DFT results

compound	symmetry	system	theory	remark	a_iso(⁹¹Zr) [MHz]
ordered Hf0.5Zr0.5O2	Pc, No. 7	Ti–Al complex (Ti(Hf)–Al(Hf)), polar orthorhombic phase, Hf and Zr in alternate (001) planes, charge 0, spin 1/2, about C1 symmetry, nucleus: Zr with 7 O at 2.05 to 2.34 Å, 3.57 Å from the atom with the most spin	DD-PBE0 on HSE06 geometries	a lower, rearranged state exists; the isotropic part is numerically unsure by about 3 MHz; the isotropic part lacks core polarization	2.36
baddeleyite (ZrO2)	-	substitutional Ca on the Zr site, charge -1, spin 1/2, about C1 symmetry, nucleus: Zr with 7 O at 2.05 to 2.26 Å, 4.77 Å from the atom with the most spin	PBEsol on HSE06 geometries	this charge is never the stable one; the isotropic part is numerically unsure by about 3 MHz; the isotropic part lacks core polarization	-0.43